formula  method  remark  segregation energy from the Ir lattice interior, most stable bulk site as reference (negative = stable segregation) [eV]
Sb diffusion along the Σ11 (113)[1-10] symmetric tilt grain boundary in fcc Ir  DFT-PBEsol  the same calculation in r2SCAN missed its lab check  -0.65